Calculated properties

At the PBEsol level, Cu10Hg2S13Sb4 in I-42m, #121 (-2% biaxial strain in the (001) plane) shows a computed E_gap of 0.0 eV.

According to HSE06+D3(BJ), a two-dimensional (2D) nanosheet of Br2CuLi has an electron affinity (EA) of 2.7 eV.

According to PBE+D3(BJ), AlB5P6 in Amm2, #38 has an atomic volume of 16 A^3/atom.

At the PBEsol level, O8RhSr4Ta in C2/m, #12 shows a heat of formation of -2.6 eV atom⁻¹.

According to optB88-vdW, S7Se3Sn5 in P3m1, #156 has an electron band mass of 0.35 m_e.

According to PET-OMat-S (machine-learned potential), Hf3O8W in Amm2, #38 (remark: without LO-TO splitting) has a highest phonon wavenumber at q = 0 (without LO–TO splitting) of 651 1/cm.

At the revPBE level, Ca2Mg3Si in R-3m, #166 shows a computed E_gap of 0.0 eV.

According to PET-OMat-S+D3(BJ) (machine-learned potential), AgCr2K3O8 in P-3m1, #164 has a bulk modulus B0 of 36 GPa.

At the PBE+U level, NbO6Sr2Zr in P4/mmm, #123 (remark: without LO-TO splitting) shows a highest phonon wavenumber at q = 0 (without LO–TO splitting) of 688 1/cm.

At the r2SCAN level, As3Ga2In4P3 in Cm, #8 (+2% uniaxial strain along [001], other dimensions held) shows a mean nearest-neighbour (NN) spacing of 2.477 Å, a min. P–1NN distance of 2.378 Å and a d_max from P to its first coordination shell of 2.605 Å.

According to r2SCAN+rVV10, BrMgNZn in R3m, #160 (remark: doubtful) has a directionally averaged hole effective mass (harmonic mean) of 0.666 m_e.

According to PBEsol, Co5Fe2MnPd4 in Pmm2, #25 has an electronic density of states near the Fermi level (within about 0.4 eV) of 0.991 states/eV per atom, a spin polarization near EF of -41.39 % and a maximum spin magnetic moment on a single atom of 3.545 μB.